DFT results

| Compound | Space group | Case | Functional | Result |
|---|---|---|---|---|
| bismuth disulfide | P2_1 | hole-type charge carriers | HSE06 + SOC | thermoelectric power (TEP) at 300 K with doping of 1e+18 per cubic centimetre 569 uV/K; thermoelectric power (TEP) at 300 K with doping of 1e+19 per cubic centimetre 375 uV/K; thermoelectric power (TEP) at 300 K with doping of 1e+20 per cubic centimetre 203 uV/K; thermoelectric power (TEP) at 300 K with doping of 1e+21 per cubic centimetre 68 uV/K |
| 12R-Cs2NaCrF6 | - | - | r2SCAN+U | ΔE_hull 0.0 meV atom⁻¹; density 4.45 g cm⁻³ |
| Rb4La3YS8 | R-3m | at 300 K | r2SCAN+rVV10 | cutoff frequency for 50% of the phonon heat transport in 100 nm grains 51 1/cm; cutoff frequency for 90% of the phonon heat transport in 100 nm grains 107 1/cm |
| BaSbF7 | P-1 | - | DFT-r2SCAN | rms displacement u_rms of Ba along [100] at T = 298 K 0.104 angstrom; r.m.s. amplitude of vibration of barium parallel to the b axis at 298 K 0.121 angstrom; rms displacement of Ba along c at 298 K 0.118 angstrom; rms displacement u_rms of Sb along [100] at T = 298 K 0.103 angstrom; r.m.s. amplitude of vibration of antimony parallel to the b axis at 298 K 0.106 angstrom; rms displacement of Sb along c at 298 K 0.106 angstrom |